DFT results

PBEsol on HSE06 geometries run on beta-Ga2O3 in C2/m, K on Ga's site, charge -1, spin 1/2, on the Ga site with 6 O at a mean 2.00 Å, about C1 symmetry, nucleus: Ga with 4 O at 1.83 to 1.85 Å, 2.91 Å from the atom with the most spin (remark: this charge is never the stable one; the isotropic part lacks core polarization) finished: ⁶⁹Ga isotropic hyperfine coupling = -19.8 MHz, dipolar hyperfine coupling T(⁶⁹Ga) (A∥ = A_iso + 2T) = 0.52 MHz
PBEsol on HSE06 geometries run on hexagonal GaN, Fe_Ga-Si_Ga associate, charge +1, spin 5/2, about C1 symmetry, nucleus: Ga with 4 N at 1.94 to 1.96 Å, 3.18 Å from the atom with the most spin (remark: the isotropic part lacks core polarization) finished: ⁶⁹Ga isotropic hyperfine coupling = 9.63 MHz, dipolar hyperfine coupling T(⁶⁹Ga) (A∥ = A_iso + 2T) = 1.36 MHz
r²SCAN on HSE06 geometries run on zinc-blende GaAs in F-43m, As on Ga's site next to Te on As's site, charge 0, spin 1/2, about C3v symmetry, nucleus: Ga with 4 As at 2.45 to 2.46 Å, 3.18 Å from the atom with the most spin, mean of 3 alike (remark: rough, as it's sensitive to the k-mesh; the isotropic part lacks core polarization; in a test radical the isotropic part was over 25% off the all-electron value) finished: ⁶⁹Ga isotropic hyperfine coupling = -10.6 MHz, dipolar hyperfine coupling T(⁶⁹Ga) (A∥ = A_iso + 2T) = -1.61 MHz